Computed values

Compound & Space group & Case & Functional & V_RPBE [Å³/atom] & Formation energy computed using the RPBE functional [eV/atom] \\
\hline
SbSe₂ & C2/m & compare: mixture & RPBE & 41.18 & -0.195 \\